Computed values

[HSE06 hybrid DFT] Pb2CdO2Cl2 (C2/m), (110) surface, ending in Cl over PbO, from the bulk band edges: VBM depth below vacuum = 6.97 eV
[HSE06 hybrid DFT] triclinic KCdGeAs2 (P-1), (1 1 0) facet, outermost layer Cd, subsurface As, from the bulk band edges: EA = 2.68 eV
[r²SCAN+U] 6H hexagonal perovskite Ba3Cr2MoO9, (10-10) facet, outermost layer 2 O, subsurface Ba2Cr2O2: position of filled surface states above the valence band edge = 0.42 eV, scalar surface stress ½ Tr f (positive if tensile) = 0.0 N/m
[r2SCAN meta-GGA] triclinic Sr2AgIrO6 (strontium silver iridium oxide) (P-1), (0 1 0) facet, outermost layer O, subsurface O and O: sphere-integrated magnetic moment of the topmost iridium atoms = 0.66 Bohr magnetons